Formula; Functional; Average volume per atom [Å^3/atom]
1T-SiTe₂; r²SCAN+D4; 28.1